Simulation summary

r2SCAN+rVV10 gives a gain peak (mostly the C-O stretch of CO bonded to Ru; the higher in wavenumber of 2 such) in the infrared difference spectrum (after less before, reacting groups only, field normal to the surface, 20 cm-1 line width) of the step Ru(chd)(CO)3 → Ru(chd)(CO)2* + CO (chd = 1,3-cyclohexadiene) on hydroxylated α-cristobalite SiO2(101) (single silanols, 4.9 OH/nm²) (slab model with a cell area of 1.6 nm²) (remark: not checked against measurements; the product may have lower forms) an IR intensity gain per cell, expressed as a single line of equal peak height of 90 km/mol.

r2SCAN+rVV10 predicts that a gain peak (mostly the Si-H stretch of SiH bonded to three Si; the higher in wavenumber of 2 such) in the infrared difference spectrum (after less before, reacting groups only, field normal to the surface, 20 cm-1 line width) of the step Ga(CH3)3(g) → Ga(CH3)2* + CH3* (at two bonded surface atoms (bare Si and bare Si)) on otherwise H-covered Si(110) (1.3 nm² cell) (remark: not checked against measurements; the product may have lower forms) has an IR intensity gain per cell, expressed as a single line of equal peak height of 6.6 km/mol.

r2SCAN+rVV10 gives a gain peak (mostly the O-H stretch of hydrogen-bonded OH bonded to three Al) in the infrared difference spectrum (after less before, reacting groups only, field normal to the surface, 20 cm-1 line width) of the step O-SiMe3* + AlMe3 → O-AlMe2* + SiMe4 (earlier: SiMe3(NMe2) binds at O-H and loses NMe2 as HNMe2) on hydroxylated (0001) surface of α-Al2O3 at a bridging OH coverage of 15.3 nm⁻² (slab model with a cell area of 1.4 nm²) (remark: not checked against measurements; the product may have lower forms) an IR intensity gain per cell, expressed as a single line of equal peak height of 7.3 km/mol.

r2SCAN+rVV10 gives a gain peak (mostly the antisymmetric C-H stretch of CH3 bonded to Si) in the infrared difference spectrum (after less before, reacting groups only, field normal to the surface, 20 cm-1 line width) of the step SiMe3(NMe2) → SiMe3* + NMe2* on bare GaN(10-10) (1.0 nm² cell) (remark: not checked against measurements; the product may have lower forms) an IR intensity gain per cell, expressed as a single line of equal peak height of 1.7 km/mol.

r2SCAN+rVV10 gives a gain peak (mostly the O-H stretch of weakly hydrogen-bonded OH bonded to Ga and In) in the infrared difference spectrum (after less before, reacting groups only, field normal to the surface, 20 cm-1 line width) of the step O-H* + Si2Cl6 → O-Si(SiCl3)Cl2* + HCl (SiCl3 = trichlorosilyl) on OH-terminated amorphous InGaZnO4 (6.9 OH nm⁻²) (slab model with a cell area of 1.2 nm²) (remark: not checked against measurements; one small patch, and a learned potential made the glass; the product may have lower forms) an IR intensity gain per cell, expressed as a single line of equal peak height of 53 km/mol.